Crystal, Symmetry, Theory, Remark, E_form [eV/atom]
tetragonal SnHgS2, "P4/mmm, no. 123", DFT (PBE), doubtful: it includes the strain energy of another functional's geometry, -0.2
orthorhombic NbMoO4, "Pmn21, no. 31", DFT (PBEsol), -, -2.3
MoSeTe, C2/m, PET-MAD-S 1.6 (machine-learned potential), doubtful: it includes the strain energy of another functional's geometry, -0.5
hexagonal TaWS4, "P-6m2, no. 187", DFT (PBE), doubtful: it includes the strain energy of another functional's geometry, -1.0